Relaxed structures from a DFT study of one Cs atom on free-standing pristine monolayer 1T-PtS2

They can include metastable forms and reference structures, such as a clean host or a free molecule. Learned potentials proposed many of the starting structures, and made any amorphous part.

A slab (CsPt16S32, net moment 1 μB), relaxed in r2SCAN+rVV10:
49
Lattice="14.0943 0 0 -7.0471 12.206 0 0 0 16" pbc="T T F"
S 0.801 2.625 5.628
S 11.352 2.563 5.718
S -1.03 5.637 5.651
S 7.851 8.463 5.728
S 0.837 8.669 5.737
S 2.629 5.597 5.758
S 9.563 5.577 5.798
S 4.381 8.643 5.773
S -2.772 8.686 5.772
S 2.621 11.703 5.776
S 6.206 11.706 5.77
S 7.808 2.518 5.872
S 6.072 5.517 5.868
S -0.92 11.702 5.886
S -4.465 11.799 6.001
S 4.31 2.416 6.065
Pt -0.835 1.574 6.901
Pt 0.774 4.659 6.902
Pt 9.676 1.525 7.033
Pt 11.374 4.577 6.98
Pt -0.958 7.643 6.953
Pt 2.599 7.637 6.997
Pt 6.102 7.588 7.048
Pt 9.604 7.616 7.045
Pt 0.874 10.667 7.046
Pt 4.403 10.69 6.997
Pt 7.892 10.691 7.037
Pt 4.298 4.534 7.133
Pt 7.845 4.549 7.107
Pt -2.662 10.663 7.141
Pt 6.138 1.467 7.231
Pt 2.226 1.623 7.181
S 11.518 0.542 8.209
S -0.916 3.585 8.171
S -2.685 6.61 8.24
S 0.792 6.646 8.196
S 6.136 9.652 8.247
S 9.663 3.549 8.297
S 2.375 3.7 8.307
S 4.31 6.617 8.302
S 7.861 6.593 8.323
S -0.863 9.58 8.288
S -4.486 9.656 8.316
S 2.641 9.656 8.259
S 8.002 0.467 8.352
S 6.085 3.547 8.425
S 4.865 0.128 8.711
S 3.111 0.959 9.212
Cs -6.981 12.202 10.372

A slab (CsPt16S32, net moment 1 μB), relaxed in r2SCAN+rVV10:
49
Lattice="14.0943 0 0 -7.0471 12.206 0 0 0 16" pbc="T T F"
S 4.439 2.565 5.333
S 7.871 2.564 5.332
S 6.154 5.538 5.331
S 0.863 2.539 5.364
S 11.448 2.539 5.361
S -0.892 5.593 5.369
S 2.628 5.592 5.37
S 9.681 5.592 5.369
S -2.651 8.641 5.37
S 0.867 8.641 5.371
S 4.388 8.648 5.363
S 7.921 8.648 5.362
S -4.419 11.687 5.364
S -0.892 11.69 5.372
S 2.634 11.686 5.364
S 6.155 11.693 5.356
Pt 2.642 1.527 6.6
Pt 6.155 1.525 6.608
Pt 9.669 1.527 6.598
Pt 13.201 1.523 6.607
Pt 0.872 4.573 6.615
Pt 4.396 4.571 6.608
Pt 7.913 4.571 6.606
Pt 11.438 4.573 6.614
Pt -0.892 7.625 6.621
Pt 2.632 7.623 6.616
Pt 6.155 7.613 6.597
Pt 9.677 7.623 6.615
Pt -2.653 10.678 6.617
Pt 0.868 10.678 6.617
Pt 4.392 10.675 6.607
Pt 7.918 10.675 6.607
S 0.835 0.484 7.879
S 4.396 0.511 7.857
S 7.914 0.512 7.856
S 11.472 0.486 7.876
S -0.893 3.552 7.862
S 2.639 3.555 7.855
S 6.155 3.556 7.854
S 9.671 3.555 7.853
S -2.657 6.606 7.868
S 0.872 6.606 7.869
S 4.398 6.601 7.855
S 7.912 6.602 7.853
S -4.42 9.661 7.862
S -0.893 9.661 7.87
S 2.636 9.661 7.864
S 6.155 9.695 7.875
Cs 6.14 11.685 10.669
